DFT results

| formula | space group | theory | atomic volume [A^3/atom] |
|---|---|---|---|
| MoNb2Ti3 | P3m1 | DFT (r2SCAN) | 17.0 |
| ZnLiI7 | P1 | DFT (r2SCAN) | 41.6 |